Simulation summary

TaSn2S4Se2 (P3m1, trigonal) by SevenNet-l3i5 (machine-learned potential) (remark: doubtful: it includes the strain energy of another functional's geometry) => E_f -0.34 eV atom⁻¹
bismuth disulfide (C2/m, monoclinic) by HSE06+D3 => atomic volume 24.1 A^3/atom
In2BSbAs2 (Imm2, orthorhombic) by OFR2 (remark: doubtful: it includes the strain energy of another functional's geometry) => E_f 0.08 eV atom⁻¹
MnP-type IrSi (Pnma) by MN15-L => 589 nm reflectivity 34.84 %, n(589 nm) 3.580, extinction coefficient k at 589 nm 1.000, n(193 nm) 2.653, extinction coefficient k at 193 nm 2.086
C2H8ClNOGe (P-1, triclinic) by HSE06+D3(BJ) => atomic volume 11.2 A^3/atom
NaLu2NbO6 (R3, rhombohedral), R3 configuration, 100% heteroatomic pairs by MS-B86bl => calculated E_gap 4.12 eV
Ge7Si (P-4m2), -2.4% biaxial strain in the (001) plane by B3LYP (remark: doubtful: the k-mesh, or the interpolation on it, may be too coarse) => calculated Eg^dir 1.713 eV
Ag4InSn2Sb (I4/mmm) by PET-OMat-S (machine-learned potential) => atomic volume 24.7 A^3/atom
vacancy-ordered double perovskite K2SnI6 (Fm-3m, cubic) by SCAN (remark: doubtful: the gap is so narrow that the bands may be inverted) => directional harmonic mean hole mass ⟨1/mh*⟩⁻¹ 0.865 m0
TaAg8 (I4/mmm, tetragonal), ε_biax = +1.6% in the (001) plane by mTASK => N(E) within ~0.2 eV of EF 0.555 states/eV per atom
V3Fe4Ga (Pmmm, orthorhombic) by PBEsol => E_f -0.25 eV atom⁻¹
GdAu2Si2 (P4/nmm) by BEEF-vdW => E_f -0.44 eV atom⁻¹
LiVPtZn (F-43m) by r²SCAN (remark: doubtful: the gap is so narrow that the bands may be inverted) => directional harmonic mean hole mass ⟨1/mh*⟩⁻¹ 0.211 m0
manganese aluminum (Pm-3m, cubic) by r²SCAN => ρ 4.912 g/cc, average nearest-neighbour interatomic distance 2.620 Å, a-axis length 3.026 Å, average nearest-neighbor distance at the 8-coordinate Al site 2.620 Å [measured: a = 2.98 Å (CsCl type); MnAl (τ (L1_0), P4/mmm): density 5.2 g/cm³]
alpha-Zn2V2O7 (C2/c), on the lattice of Ni2V2O7 by r²SCAN => average nearest-neighbour interatomic distance 1.738 Å, average nearest-neighbor distance at the 5-coordinate Zn site 2.007 Å
Ga4TaNb3O16 (C2, monoclinic), -1.2% axial strain in the [001] direction by HSE06 => calculated Eg^dir 4.991 eV, strain energy Es 1.475 meV atom⁻¹, uniaxial stress σ (positive in tension) -3.483 GPa